Task: estimate the LDA result for NiAs-type titanium monosulfide (uniaxially strained by +0.8% along [0001]).
Answer: average DOS within approximately ±0.2 eV of the Fermi level 0.541 states/eV per atom

Q: What does vdW-DF-cx give for RuSi₂ (space group Fm3̄m, cubic) (in the NiSi₂ lattice)?
A: The average DOS within approximately ±0.2 eV of the Fermi level is 0.639 states/eV per atom and the average band velocity magnitude at EF is 6.174 10⁵ m/s.

Task: estimate the PBE result for Al₃Mg (space group Cmmm, orthorhombic) (+1.5% equibiaxial strain in (001)).
Answer: average DOS within approximately ±0.2 eV of the Fermi level 0.410 states/eV per atom and average in-plane stress (tensile positive) 1.352 GPa

Q: What does LDA give for BaBiMn₂Sb (space group P3m1, trigonal)?
A: The average DOS within approximately ±0.2 eV of the Fermi level is 0.498 states/eV per atom and the largest atomic spin magnetic moment is 3.423 Bohr magnetons.

Task: estimate the r2SCAN result for Ga2S2Se (space group P-3m1) (at 2 GPa).
Answer: average DOS within approximately ±0.2 eV of the Fermi level 0.290 states/eV per atom

Task: estimate the PBEsol result for Na₆Sb₂Zn (space group C2/m, monoclinic).
Answer: average DOS within approximately ±0.2 eV of the Fermi level 0.258 states/eV per atom

Task: estimate the LDA result for Ba₂S₆TiV (space group P3̄m1, trigonal) (remark: doubtful).
Answer: average DOS within approximately ±0.2 eV of the Fermi level 0.354 states/eV per atom

Task: estimate the LDA result for Ca₂MoO₆Ti (space group Fm3̄m, cubic).
Answer: average DOS within approximately ±0.2 eV of the Fermi level 0.326 states/eV per atom

Q: What does LDA give for marcasite FeTe2 (space group Pnnm) (remark: doubtful)?
A: The average DOS within approximately ±0.2 eV of the Fermi level is 0.133 states/eV per atom.

Task: estimate the rev-vdW-DF2 result for GaBNP (space group P3m1).
Answer: average DOS within approximately ±0.2 eV of the Fermi level 0.170 states/eV per atom and average band velocity magnitude at EF 11.41 10⁵ m/s

Task: estimate the PBE result for AsPTa₂ (space group Imm2, orthorhombic) (uniaxially strained by +4.5% along [010]) (remark: doubtful: the average over energy may be far from the value at the Fermi level itself, and can even change the other way).
Answer: average DOS within approximately ±0.2 eV of the Fermi level 0.141 states/eV per atom

Task: estimate the PBE+D3(BJ) result for MoReS2Se2 (space group P-6m2).
Answer: average DOS within approximately ±0.2 eV of the Fermi level 0.386 states/eV per atom

Q: What does WC give for CMo₂N₄Nb₃ (space group Amm2, orthorhombic) (+1.5% equibiaxial strain in (001))?
A: The average DOS within approximately ±0.2 eV of the Fermi level is 0.217 states/eV per atom, the strain energy Es is 11.37 meV per atom and the average in-plane stress (tensile positive) is 11.20 GPa.

Task: estimate the r2SCAN+D3(BJ) result for GeSiSn₂ (space group Pmm2, orthorhombic) (+0.5% equibiaxial strain in (001)).
Answer: average DOS within approximately ±0.2 eV of the Fermi level 0.033 states/eV per atom, strain energy Es 0.423 meV per atom and average in-plane stress (tensile positive) 0.502 GPa

Task: estimate the revPBE+D3(BJ) result for AuFLuP (space group R3m, rhombohedral).
Answer: average DOS within approximately ±0.2 eV of the Fermi level 0.281 states/eV per atom and average band velocity magnitude at EF 3.269 10⁵ m/s

Task: estimate the PBE result for CaCdZn (space group Ima2, orthorhombic) ((001) in-plane biaxial strain of +3%, no out-of-plane cell relaxation).
Answer: average DOS within approximately ±0.2 eV of the Fermi level 0.616 states/eV per atom and average in-plane stress (tensile positive) 2.610 GPa

Task: estimate the PBEsol result for Fe₂Ni₃Pt₃ (space group P4mm, tetragonal) (-1.5% equibiaxial strain in (001)).
Answer: average DOS within approximately ±0.2 eV of the Fermi level 0.902 states/eV per atom, spin polarization ratio near the Fermi energy -57.19 %, largest atomic spin magnetic moment 3.005 Bohr magnetons, strain energy Es 5.680 meV per atom and average in-plane stress (tensile positive) -4.915 GPa

Task: estimate the PBEsol result for Cu₅Ni₂ (space group C2/m, monoclinic) (-2% equibiaxial strain in (001)).
Answer: average DOS within approximately ±0.2 eV of the Fermi level 0.590 states/eV per atom

Q: What does WC give for MnFePtNi5 (space group P4/mmm)?
A: The average DOS within approximately ±0.2 eV of the Fermi level is 0.715 states/eV per atom, the spin polarization ratio near the Fermi energy is -33.15 % and the largest atomic spin magnetic moment is 3.234 Bohr magnetons.

Task: estimate the WC result for β1-trinickel silicide (remark: doubtful).
Answer: average DOS within approximately ±0.2 eV of the Fermi level 0.453 states/eV per atom

Q: What does PBE give for CuPt₃ (space group Pmmm, orthorhombic) (uniaxially strained by -2.4% along [001])?
A: The average DOS within approximately ±0.2 eV of the Fermi level is 1.309 states/eV per atom, the average band velocity magnitude at EF is 2.764 10⁵ m/s and the strain energy Es is 6.384 meV per atom.

Task: estimate the r2SCAN result for bcc antimony.
Answer: average DOS within approximately ±0.2 eV of the Fermi level 0.589 states/eV per atom, average band velocity magnitude at EF 14.82 10⁵ m/s, arithmetic mean of the Voigt and Reuss shear moduli 26.55 GPa, Young's modulus (Voigt–Reuss–Hill average) 70.08 GPa, Poisson's ratio νH in the Hill approximation 0.320 and polycrystalline longitudinal elastic wave velocity vl 3.646 km/s
In the lab, Sb (R-3m) shows a Young's modulus of 77.9 GPa (298 K) and a Poisson's ratio of 0.251. In the lab, Sb (rhombohedral, R-3m) shows a longitudinal speed of sound of 3140 m/s (293 K). In the lab, Sb (trigonal, R-3m) shows a shear modulus of 20 GPa.

Task: estimate the PW91 result for CoFe₆Pt (space group P4/mmm, tetragonal).
Answer: average DOS within approximately ±0.2 eV of the Fermi level 0.657 states/eV per atom, spin polarization ratio near the Fermi energy -32.71 % and largest atomic spin magnetic moment 2.694 Bohr magnetons

Task: estimate the PBEsol result for MnPtSb (space group F4̄3m, cubic).
Answer: average DOS within approximately ±0.2 eV of the Fermi level 0.265 states/eV per atom, average band velocity magnitude at EF 7.775 10⁵ m/s, spin polarization ratio near the Fermi energy 85.41 % and largest atomic spin magnetic moment 3.706 Bohr magnetons
When it is measured, the ordered moment is 4.02 μB (half-Heusler, for Mn, spin moment only, XMCD sum rules).

Task: estimate the PBEsol result for Mg₃Si₂Y (space group P6/mmm, hexagonal) (under an applied pressure of 0.5 GPa).
Answer: average DOS within approximately ±0.2 eV of the Fermi level 0.457 states/eV per atom

Task: estimate the LDA result for SbVBi2I2 (space group P-6m2).
Answer: average DOS within approximately ±0.2 eV of the Fermi level 0.977 states/eV per atom, spin polarization ratio near the Fermi energy -1.50 % and largest atomic spin magnetic moment 1.613 Bohr magnetons

Task: estimate the LDA result for As₂LaRh₂ (space group P4/nmm, tetragonal) (+0.75% equibiaxial strain in (001)).
Answer: average DOS within approximately ±0.2 eV of the Fermi level 0.728 states/eV per atom

Task: estimate the PBEsol result for CsCl-type CaPd (space group Pm3̄m, cubic).
Answer: average DOS within approximately ±0.2 eV of the Fermi level 0.387 states/eV per atom, arithmetic mean of the Voigt and Reuss shear moduli 21.21 GPa, Young's modulus (Voigt–Reuss–Hill average) 57.20 GPa, elastic stiffness coefficient c11 79.28 GPa, elastic stiffness coefficient c12 54.78 GPa and elastic stiffness coefficient c44 30.63 GPa

Task: estimate the PBE result for Au4InSn (space group C2) (+1.6% biaxial strain in the (001) plane).
Answer: average DOS within approximately ±0.2 eV of the Fermi level 0.329 states/eV per atom

Q: What does PBEsol give for HfKLaNbO₆ (space group F4̄3m, cubic) (under an applied pressure of 2.5 GPa)?
A: The average DOS within approximately ±0.2 eV of the Fermi level is 0.245 states/eV per atom.

Task: estimate the r2SCAN result for Hf2VNiSi4 (space group Pm).
Answer: average DOS within approximately ±0.2 eV of the Fermi level 0.520 states/eV per atom

Task: estimate the PBE result for Mn2FeCo (space group Pmmm).
Answer: average DOS within approximately ±0.2 eV of the Fermi level 1.252 states/eV per atom, average band velocity magnitude at EF 2.256 10⁵ m/s, spin polarization ratio near the Fermi energy 43.99 % and largest atomic spin magnetic moment 2.262 Bohr magnetons